Within ωB97M-V//ωB97X-D3(BJ), gaseous FeCpCl (name: chloro(cyclopentadienyl)iron) is found to have a Fe 3d contribution to the orbital occupied by the extra electron at the optimized anion geometry of 73 %, a Fe 4s contribution to the orbital occupied by the extra electron at the optimized anion geometry of 23 % and an excess-electron orbital RMS radius (optimised anion) of 1.3 Å.
the tetragonal (P42/nmc) phase of HfO₂ doped with Cr on 18.8% of cation sites, with 4.69% of the O sites vacant for charge compensation (fully relaxed, single Hf₂₆Cr₆O₆₁ SQS) was studied in r²SCAN (remark: not checked against measurements; the tetragonal cell is distorted, and is tetragonal only on average), where its smallest pseudocubic lattice constant equals 5.032 Å, its middle pseudocubic lattice parameter equals 5.038 Å and its longest pseudocubic lattice parameter equals 5.108 Å.
InNiY (P-62m, no. 189) (geometry optimized at the r²SCAN level) was studied in r²SCAN with spin–orbit coupling + Boltzmann transport with a constant mean free path (remark: the same calculation in r2SCAN missed its lab check; so anisotropic that a polycrystal's value can lie far from the mean), where its 1/(e·abs(mean R_H)) at 295 K equals 2.72 ×10²² cm⁻³ and its Hall mobility μ_H at 295 K per nanometer of mean free path equals 1.61 cm² V⁻¹ s⁻¹.
Within HSE06 on r²SCAN geometries, an O atom (bonded to 1 In, 1 Ga and 1 Zn; 2.91 Å from the defect) at an O vacancy holding two H (charge +2; as one H on metal and a hydroxyl; the missing O was bonded to 2 In, 1 Ga and 1 Zn; nearest metals Ga at 1.9 Å, In at 2.2 Å, In at 2.6 Å, Zn at 2.6 Å and Zn at 3.5 Å) in amorphous InGaZnO4 of low density (4.75 g/cm³) (remark: such values missed their lab check; a learned potential made the glass) is found to have a C_Q(¹⁷O) of 6.57 MHz.
Within scalar-relativistic PBE0, a free pair of neutral sodium and molybdenum atoms (CM-frame energies, classical scattering off the repulsive wall of the lowest electronic state found) (remark: not checked against measurements) is found to have a σ_m at 100 eV of 3.47 Å², a σ_m at 300 eV of 1.92 Å², a σ_m at 1000 eV of 0.953 Å² and a σ_m at 3000 eV of 0.447 Å².
Within scalar-relativistic r²SCAN, a free pair of neutral rubidium and silver atoms (lowest electronic state found, unrestricted calculation) is found to have an excess of α over β electrons at an interatomic distance of 1.4 Å of 0.00, an excess of α over β electrons at an interatomic distance of 1.5 Å of 0.00, an excess of α over β electrons at an interatomic distance of 1.6 Å of 0.00, an excess of α over β electrons at an interatomic distance of 1.8 Å of 0.00, an excess of α over β electrons at an interatomic distance of 2 Å of 0.00 and an excess of α over β electrons at an interatomic distance of 2.2 Å of 0.00.
Within RPBE, Mo(110) under 3% of biaxial compression is found to have a WF of 4.56 eV.
Interstitial Ca (Caᵢ) in Si (charge state +1, total spin 1/2, approximate point group C3v) was studied in PBEsol on HSE06 geometries (remark: probably depends on the cell's size), where its N↑ − N↓ summed over all Ca atoms equals 0.06 electrons and its N↑ − N↓ summed over all Si atoms equals 0.94 electrons.
An In atom (with a share of the trapped electrons; neighbours O at 2.10, 2.12, 2.15 and 2.28 Å; nearest metal In at 2.87 Å; 1.85 Å from the defect) at an O vacancy (charge 0; the missing O was bonded to 3 In; nearest metals In at 1.5 Å, In at 1.9 Å, In at 2.6 Å, In at 3.0 Å and In at 3.5 Å) in amorphous phase of In-Ga-Zn-O with 10:1:1 cation stoichiometry was studied in LAK on r²SCAN geometries (remark: such values missed their lab check, which had only other elements; a learned potential made the glass), where its QCC C_Q for In-115 equals 113 MHz and its asymmetry parameter of the nuclear quadrupole interaction equals 0.51.
a free-standing (112) slab of tetragonal (P42/nmc) Hf₀.₅Zr₀.₅O₂ with 8 cation layers (indexed with a = 3.6 Å, b = 3.6 Å, c = 5.2 Å, Hf and Zr on alternating planes, each surface with 1 NH in place of O per 37 Å²) was studied in r²SCAN+rVV10 (remark: not checked against measurements; it may have no barrier to the lower form; only metastable), where its surface formation energy (mean of both faces, relative to the crystal and free NH3 and H2O at 0 K) equals 2.39 J m⁻², its ΔE vs. bulk m-phase (P21/c) and free NH₃ and H₂O at 0 K equals 779.1 meV per cation and its excess energy over the most stable geometry identified for the same slab equals 15 meV per cation.
GaPtLi₂ (F-43m, no. 216) ((001)-oriented single crystal, current direction [110], completely diffuse boundary scattering at the surfaces) was studied in r²SCAN + a Boltzmann size-effect model (remark: not checked against measurements; its bulk resistivity comes from a calculation that missed its lab check), where its 295 K resistivity of a square nanowire, 5 nm × 5 nm cross-section equals 24.6 μΩ-cm, its 295 K resistivity of a square nanowire, 10 nm × 10 nm cross-section equals 16.5 μΩ-cm and its 295 K resistivity of a square nanowire, 20 nm × 20 nm cross-section equals 12.4 μΩ-cm.
Within ωB97M-V without VV10//ωB97X-D3(BJ), gaseous AlMe(OiPr) (name: isopropoxo(methyl)aluminium) (remark: not checked against measurements) is found to have an isotropic static electronic polarizability of 14.4 Å^3.
Within HSE06 on r²SCAN+rVV10 geometries, a 4-layer stack of InSe in AbbA CaaC BccB CbbC stacking (stacking written from the bottom layer up, anion sites capitalized) (remark: not checked against measurements) is found to have a valence band edge E_v relative to the upper vacuum level (at fractional position 0.11 along the line from Γ to K) of -5.932 eV, a wavefunction weight on layer 1 from the bottom at the valence band edge E_v of 15 %, a wavefunction weight on layer 2 from the bottom at the valence band edge E_v of 36 %, a wavefunction weight on layer 3 from the bottom at the valence band edge E_v of 35 %, a wavefunction weight on layer 4 from the bottom at the valence band edge E_v of 14 % and a conduction band minimum at Γ relative to the top vacuum level of -4.420 eV.
I/C54-TiSi₂(131) (atomic adlayer, Si/Ti-terminated surface, a < b < c) (cell cross-section 1.11 nm^2) was studied in rev-vdW-DF2 (remark: not checked against measurements), where its average formation energy per adsorbate at a coverage of 6.3 nm⁻², relative to gas-phase I2 equals -1.72 eV, its average formation energy per adsorbate at a coverage of 7.2 nm⁻², relative to gas-phase I2 equals -1.53 eV and its average formation energy per adsorbate at a coverage of 8.1 nm⁻², relative to gas-phase I2 equals -1.37 eV.
B2 RuZr (Pm-3m, no. 221) (geometry optimized at the r²SCAN level) was studied in PBEsol + Boltzmann transport with a constant mean free path (remark: not checked against measurements), where its relative resistivity change in a transverse magnetic field (orbital effect, averaged over three axes, B times mean free path of 100 T nm) equals 0.96 %, its relative resistivity change in a transverse magnetic field (orbital effect, averaged over three axes, B times mean free path of 1000 T nm) equals 33 %, its orbital Δρ_∥/ρ_0 averaged over three axes at Bℓ = 100 T·nm equals 0.057 % and its orbital Δρ_∥/ρ_0 averaged over three axes at Bℓ = 1000 T·nm equals 1.1 %.
interstitial hydrogen in amorphous indium zinc oxide (In:Zn = 1:5) (site-averaged) was studied in DD-PBE0 (remark: a learned potential made the glass; not checked against measurements), where its thermodynamic transition level (+1/-1) below E_C (only the hydride considered at q = -1) equals -0.66 eV.
The band of the Hf-O stretch of OH bonded to Hf (mixed with the motion of the slab's own bonds; one mode per cell) at the reacting site before the step O-H* + ZnEt2 → O-ZnEt* + C2H6 on hydroxylated m-HfO₂(-111) surface (OH coverage: 2.3 nm⁻² terminal, 2.3 nm⁻² bridging) (supercell cross-section 1.3 nm²) was studied in r²SCAN+rVV10 (remark: not checked against measurements; less sure, as it couples to atoms that were held), where its infrared intensity per cell for polarization perpendicular to the surface equals 2.5 km/mol.
12.3 B atoms per nm² between two hcp Ru(0001) crystals (layers listed bottom to top, close-packed directions aligned) was studied in r²SCAN + Landauer transport (remark: this method missed its lab check on sharp joins of pure metals; an idealized interface), where its RA equals 0.625 fΩ m², its mean probability of electron backscattering at the interface equals 51.5 % and its Landauer conductance per unit area equals 0.8236 ×10¹⁵ S/m².
Interstitial C (Cᵢ) in Ta (Im-3m, no. 229) (lowest-energy site, C coordinated by 6 Ta, C from CH₄ with H₂ released) was studied in r²SCAN (remark: this method missed its lab check on heats of solution), where its solution energy without ZPE correction equals 0.10 eV and its E_sol (with ZPE) equals -0.45 eV.
Within r²SCAN with spin–orbit coupling, Cu3Sn (P63/mmc) (remark: not checked against measurements) is found to have a squared Drude plasma frequency (ħω_p)² along a of 53.0 eV² and a squared Drude plasma frequency (ħω_p)² along c of 53.4 eV².
Within RPBE ΔSCF on r²SCAN+rVV10 geometries, an N atom (bonded to 2 C and Si, and to Al of the surface) of intact adsorbed SiMe3(NMe2) on clean Al(111) (coverage 0.91 × 10¹⁴ cm⁻²) (remark: its lab check passed, but had no case like this; the hole is probably overscreened in this small cell) is found to have a binding energy of the N 1s photoemission line (zero at the Fermi level, calibrated using one measured line) of 400.09 eV.
the aqueous cleavage of the B-N bond of B(NH2)(OH)-NHB(NH2)2 (a cluster model of boron nitride) by acid hydrolysis with H3O⁺ (3 further explicit waters, etchant at 1 mol/L, associative path) was studied in LC-ωPBE-D3(BJ)/SMD//B3LYP-D4 (remark: this method missed its lab check), where its G_rel of the 3rd intermediate (adduct, T = 25 °C, zero at isolated reactants) equals -53.1 kJ mol⁻¹, its fourth transition-state free energy with respect to infinitely separated reactants (boron–nitrogen bond cleavage, 25 °C) equals -5.4 kJ mol⁻¹ and its Gibbs free energy of the product complex relative to the separated reactants at 25 °C equals -32.8 kJ mol⁻¹.
WSi₂ (I4/mmm, no. 139) (C11b-type, [100] compression, transverse and shear stresses relaxed) was studied in r²SCAN, where its Si–Si bond length (most elongated bond, 0% compressive strain) equals 2.576 Å, its Si–Si bond length (most elongated bond, 0.8% compressive strain) equals 2.580 Å, its Si–Si bond length (most elongated bond, 2% compressive strain) equals 2.586 Å, its Si–Si bond length (most elongated bond, 4% compressive strain) equals 2.597 Å, its Si–Si bond length (most elongated bond, 6% compressive strain) equals 2.607 Å and its Si–Si bond length (most elongated bond, 8% compressive strain) equals 2.620 Å.
An O atom (in HMgO; bonded to H and Mg; accepting an H bond from O) of the adsorbed product of the step O-Mg(C5H5)* + H2O → O-Mg(OH)* + CpH (earlier: MgCp2 binds at O-H and loses Cp as CpH) on (101) surface of α-cristobalite SiO₂ with a single-silanol density of 4.9 nm⁻² (coverage 0.61 × 10¹⁴ cm⁻²) was studied in HSE06 ΔSCF on r²SCAN+rVV10 geometries (remark: its lab check passed, but had no case like this; the product may have lower forms), where its O 1s BE (vs. E_vac of the adsorbate-free surface, one-point calibration to experiment) equals 536.91 eV and its XPS chemical shift of O 1s from the substrate component equals -1.04 eV.
Within ωB97M-V without VV10//ωB97X-D3(BJ), gaseous Rh(iPr-amd)(CO) (name: carbonyl(N,N'-diisopropylacetamidinato)rhodium) is found to have a μ of 3.52 D.
AlMeCl2 adsorbed on bare NiSi(010), in the setting Pnma, whose b is the shortest axis (molecular adsorption, coverage 0.89 nm⁻²) was studied in r²SCAN+rVV10 (remark: the thin slab distorts; the surface is metastable, as it has a lower form; at best metastable, as a reacted form is lower in r2SCAN+rVV10), where its shortest bond from adsorbate Al to surface Si equals 2.49 Å, its shortest bond from adsorbate Cl to surface Ni equals 2.38 Å, its shortest bond from adsorbate Cl to surface Si equals 2.29 Å, its largest Al-Cl bond length change, adsorbed minus free molecule equals 0.242 Å, its largest Al-C bond length change, adsorbed minus free molecule equals 0.016 Å and its largest C-H bond length change, adsorbed minus free molecule equals 0.003 Å.
Within optB88-vdW//rev-vdW-DF2, HI on the Al/Ni-terminated (110) surface of NiAl (remark: the same calculation in rev-vdW-DF2 missed its lab check; some starts fell apart, so it may be short-lived) is found to have an adsorption energy (negative values indicate binding) of -0.40 eV.
Within PBEsol on HSE06 geometries, In at the Si position (In_{Si}) in 4H-SiC (4H polytype, charge 0, spin 1/2, on the hexagonal site of Si, about C1 symmetry, nucleus: C with 3 Si at 1.85 to 1.86 Å and 1 In at 2.18 Å, with the most spin) is found to have a ¹³C Fermi contact term a of 14.7 MHz, a ¹³C anisotropic hyperfine parameter b (A∥ = a + 2b) of 17.6 MHz and a net spin within the atom's Voronoi cell of 0.183 electrons.
MoO₂(HCl)(NH)Cl on Mo/N-terminated β-Mo₂N(001) was studied in rev-vdW-DF2 (remark: this method missed its lab check; some starts fell apart, so it may be short-lived), where its formation energy relative to Mo(s), HCl(g), NH₃(g), H₂O(g) and H₂(g) equals -4.94 eV.
a bilayer of MoSSe (S-Mo-Se from the bottom) on MoSSe (Se-Mo-S from the bottom) sliding from AbA BaB to AbA CbC stacking (stacking written from the bottom layer up, anion sites capitalized) was studied in LDA (remark: not checked against measurements), where its in-plane lattice constant held at the single-layer value equals 3.182 Å, its energy barrier along the sliding pathway from the AbA BaB-stacked structure equals 24.61 meV per unit cell, its sliding barrier per area (initial stacking AbA BaB) equals 2.808 meV/Å², its energy barrier for sliding out of the AbA CbC configuration equals 9.77 meV per unit cell and its ideal interlayer shear strength for sliding from AbA BaB stacking equals 636 MPa.
Within r²SCAN on r²SCAN+rVV10 geometries, a free-standing (100) film of 6 cation layers cut from polar orthorhombic (Pca21) ZrO2 (polar axis c, with 2 HCl taken up on each face per 26 Å² cell) (remark: not checked against measurements) is found to have a surface formation energy (mean of both faces, relative to the crystal and free HCl at 0 K) of -0.07 J m⁻², a ΔE vs. bulk m-phase (P21/c) and free HCl at 0 K of 31.2 meV per cation, a polymorph energy of the bulk from which the slab was cut, measured from the monoclinic (P21/c) bulk of 50.0 meV per cation and an energy of adsorption on the initially bare film, per HCl (negative when energetically favoured) of -1.265 eV.
polar Pca2₁ Hf₀.₅Zr₀.₅O₂ containing Al on 6.25% of cation sites together with compensating O-site vacancies on 1.56% of O sites ((001) film, -3% biaxial strain, Hf₁₅Zr₁₅Al₂O₆₃ SQS cell, homogeneous polarization switching with polar and spacer layers interchanged) was studied in LDA (remark: the same calculation in r2SCAN+rVV10 missed its lab check; real films switch at far lower fields), where its forward-switching intrinsic E_c, from the steepest gradient of the energy–polarization path equals 8.7 MV/cm and its intrinsic switching field from the maximum slope of the energy path, backward equals 5.1 MV/cm.